Simulation summary

| Compound | Space group | Case | Method | Result |
|---|---|---|---|---|
| VWSn | #139 | - | vdW-DF3-opt2 | average DOS within approximately ±0.4 eV of the Fermi level 0.849 states/eV per atom |
| Ti3AlC | Pm-3m | Bi substituting for Al, 1 in 8 | PET-OMat-S (machine-learned potential) | energy of substitution 0.97 eV |